{"formula": "CaMgF4", "sg": "P4/mmm", "xc": "vdW-DF-cx", "remark": "doubtful: the cell and its end members may not have kept one structure", "alloy formation enthalpy from the Fm-3m parent compounds CaF2 and MgF2 [meV/atom]": 36.06}
{"formula": "CaMg3F8", "sg": "Pm-3m", "xc": "GGA-PBEsol", "remark": "doubtful: it includes the strain energy of another functional's geometry", "alloy formation enthalpy from the Fm-3m parent compounds CaF2 and MgF2 [meV/atom]": 33.90}